DFT results

[r2SCAN meta-GGA] VIrCoGa in F-43m, neutral V vacancy, 32-atom cell: average nearest-neighbor outward relaxation at the defect site = 0.062 angstrom, max. displacement of host atoms = 0.088 angstrom
[r2SCAN meta-GGA] Ca2Pt4AuSn3 in P-4m2, No. 115, neutral missing Pt atom (site 1 of 3), supercell of 30 atoms: average nearest-neighbor outward relaxation at the defect site = -0.118 angstrom, max. displacement of host atoms = 0.273 angstrom
[r2SCAN meta-GGA] Zr3RuRh2 in P4/mmm, No. 123, neutral missing Zr atom (next to 8 Rh), supercell of 24 atoms: average nearest-neighbor outward relaxation at the defect site = 0.058 angstrom, max. displacement of host atoms = 0.193 angstrom
[r2SCAN meta-GGA] In3PAs2 in Cm, No. 8, neutral missing In atom (site 5 of 6), supercell of 36 atoms: average nearest-neighbor outward relaxation at the defect site = -0.187 angstrom, max. displacement of host atoms = 0.283 angstrom
[r²SCAN+rVV10] TaNb2ReS8 in Imm2, No. 44, neutral missing S atom (site 2 of 4), supercell of 24 atoms: average nearest-neighbor outward relaxation at the defect site = 0.142 angstrom, max. displacement of host atoms = 0.358 angstrom
[rVV10] Mo2V2S3Te5 in P3m1, No. 156, neutral Te antisite on the S site (site 3 of 3), supercell of 36 atoms: average nearest-neighbor outward relaxation at the defect site = 0.172 angstrom, max. displacement of host atoms = 0.173 angstrom
[r2SCAN meta-GGA] Y4CNSe2 in P2/m, neutral Se vacancy (site 2 of 2), 32-atom cell: average nearest-neighbor outward relaxation at the defect site = -0.018 angstrom, max. displacement of host atoms = 0.041 angstrom
[r2SCAN meta-GGA] Sr2Rh3Zn in R-3m, No. 166, neutral missing Zn atom, supercell of 24 atoms: average nearest-neighbor outward relaxation at the defect site = 0.080 angstrom, max. displacement of host atoms = 0.127 angstrom
[r2SCAN meta-GGA] LaCuO3 in P21/c, No. 14, neutral missing Cu atom, supercell of 40 atoms: average nearest-neighbor outward relaxation at the defect site = 0.208 angstrom, max. displacement of host atoms = 0.530 angstrom
[r2SCAN meta-GGA] LaY3Pd12 in P4/mmm, No. 123, neutral missing Pd atom (site 3 of 5), supercell of 32 atoms: average nearest-neighbor outward relaxation at the defect site = -0.010 angstrom, max. displacement of host atoms = 0.039 angstrom
[r2SCAN meta-GGA] MoPd9Ag2 in P4/mmm, No. 123, neutral missing Pd atom (site 2 of 4), supercell of 24 atoms: average nearest-neighbor outward relaxation at the defect site = -0.030 angstrom, max. displacement of host atoms = 0.117 angstrom
[r2SCAN meta-GGA] Pd7Cu2 in P-31m, neutral Pd vacancy (next to 6 Cu and 6 Pd), 27-atom cell: average nearest-neighbor outward relaxation at the defect site = -0.035 angstrom, max. displacement of host atoms = 0.092 angstrom
[r2SCAN meta-GGA] Pt2Ni3Sn4 in P3m1, No. 156, neutral Ni antisite on the Pt site (8-fold site), supercell of 36 atoms: average nearest-neighbor outward relaxation at the defect site = -0.071 angstrom, max. displacement of host atoms = 0.079 angstrom
[r2SCAN meta-GGA] Sc4AgZn5 in P4/mmm, No. 123, neutral Sc antisite on the Zn site (site 3 of 3), supercell of 40 atoms: average nearest-neighbor outward relaxation at the defect site = 0.122 angstrom, max. displacement of host atoms = 0.167 angstrom
[r2SCAN meta-GGA] V13Pd3 in Amm2, No. 38, neutral Pd antisite on the vanadium site (site 2 of 7), supercell of 32 atoms: average nearest-neighbor outward relaxation at the defect site = 0.026 angstrom, max. displacement of host atoms = 0.059 angstrom
[r2SCAN meta-GGA] Nb3Rh in P4/mmm, neutral Nb-on-Rh antisite, 32-atom cell: average nearest-neighbor outward relaxation at the defect site = 0.017 angstrom, max. displacement of host atoms = 0.029 angstrom